Within LAK ΔSCF on r2SCAN geometries, an O atom (neighbours Ga at 1.85 Å (which has 4 O), In at 2.07 Å (4 O), In at 2.16 Å (5 O); 2.84 Å from the defect) at an O vacancy (charge +2; the missing O was bonded to 1 In, 1 Ga and 1 Zn; nearest metals Ga at 1.8 Å, Zn at 1.8 Å, In at 2.2 Å, Zn at 2.8 Å and Zn at 3.3 Å) in amorphous InGaZnO4 of low density (5.53 g/cm³) (remark: not checked against measurements; a learned potential made the glass; without the cell's charged background, about 0.2 eV higher per unit of positive charge) is found to have an oxygen 1s core-level binding energy minus its mean value in the film without defects of 0.00 eV.